Calculated properties

Compound & Symmetry & Case & Theory & Remark & Principal ¹¹⁵In hyperfine value (smallest in size) [MHz] & Principal ¹¹⁵In hyperfine value (middle in size) [MHz] & Principal ¹¹⁵In hyperfine value (largest in size) [MHz] \\
\hline
zinc-blende InP & F-43m & Mg on In's site next to P on In's site, charge 0, spin 1/2, about C1 symmetry, nucleus: In with 4 P at 2.54 to 2.61 Å, 6.43 Å from the atom with the most spin & HSE06 hybrid DFT & the isotropic part lacks core polarization & 114 & 117 & 133 \\
bixbyite In$_2$O$_3$ & - & (Zn$_{In}$–Zn$_{In}$) defect complex, charge -1, spin 1/2, on the In site with 6 O at a mean 2.18 Å and the In site with 6 O at a mean 2.19 Å, about C1 symmetry, nucleus: In with 6 O at 2.14 to 2.25 Å, 2.25 Å from the atom with the most spin & HSE06 hybrid DFT & this charge is never the stable one; the isotropic part lacks core polarization & -182 & -185 & -195 \\
monoclinic HfO$_2$ & - & (In$_{Hf}$–In$_{Hf}$) defect complex, charge -1, spin 1/2, about C1 symmetry, nucleus: In with 7 O at 2.11 to 2.31 Å, part of the defect, 2.19 Å from the atom with the most spin, mean of 2 alike & HSE06 hybrid DFT & this charge is never the stable one; the isotropic part lacks core polarization & -68.2 & -69.0 & -72.6 \\
InGaZnO$_4$ & P2/m, monoclinic & V$_{O}$ center, Ga and Zn ordered in rows, charge +1, spin 1/2, on the O site with 3 In and 1 Zn at a mean 2.12 Å, about Cs symmetry, nucleus: In with 5 O at 2.12 to 2.22 Å, 3.42 Å from the atom with the most spin, mean of 2 alike & HSE06 hybrid DFT & this charge is never the stable one; the isotropic part lacks core polarization & 783 & 785 & 860 \\